| formula | system | theory | remark | Ga 1s binding energy shift in the initial-state approximation, relative to the Ga mean in the pristine film [eV] | initial-state ΔBE(Ga 1s) vs. the same atom without the defect [eV] |
|---|---|---|---|---|---|
| amorphous indium gallium zinc oxide with an atomic ratio of In:Ga:Zn = 1:4:1 | Ga atom (bonded to 5 O; 3.89 Å from the defect) at an O vacancy holding one H (charge +1; as H on metal; the missing O was bonded to 2 Ga and 1 Zn; nearest metals Zn at 1.6 Å, Ga at 1.7 Å, Ga at 3.1 Å, Ga at 3.1 Å and Ga at 3.3 Å) | DFT-r2SCAN | not checked against measurements; a learned potential made the glass; without the cell's charged background, about 0.2 eV higher per unit of positive charge; with the core hole its sign may differ | -0.30 | -0.09 |
| amorphous Ga$_2$O$_3$ (a-Ga$_2$O$_3$) | Ga atom (bonded to 5 O; 3.06 Å from the defect) at interstitial H (charge +1; as a hydroxyl; nearest metals Ga at 2.3 Å, Ga at 2.3 Å, Ga at 2.5 Å, Ga at 2.5 Å and Ga at 3.1 Å) | DFT-r2SCAN | not checked against measurements; a learned potential made the glass; without the cell's charged background, about 0.2 eV higher per unit of positive charge; with the core hole its sign may differ | -0.20 | 0.03 |
| amorphous indium-gallium oxide (1:2 In:Ga) | Ga atom (bonded to 5 O; 3.91 Å from the defect) at an O vacancy (charge 0; the missing O was bonded to 1 In and 2 Ga; nearest metals In at 1.6 Å, Ga at 1.7 Å, Ga at 2.4 Å, Ga at 3.2 Å and Ga at 3.7 Å) | DFT-r2SCAN | not checked against measurements; a learned potential made the glass; with the core hole its sign may differ | 0.09 | -0.04 |
| amorphous gallium-zinc oxide (2:1 Ga:Zn) | Ga atom (bonded to 5 O; 2.70 Å from the defect) at interstitial H (charge -1; as a hydroxyl; nearest metals Ga at 2.4 Å, Zn at 2.5 Å, Zn at 2.6 Å, Zn at 2.6 Å and Ga at 2.7 Å) | DFT-r2SCAN | not checked against measurements; a learned potential made the glass; metals trap two of the electrons; includes a lasting rearrangement of the glass; without the cell's charged background, about 0.2 eV higher per unit of positive charge; with the core hole its sign may differ | 0.20 | 0.12 |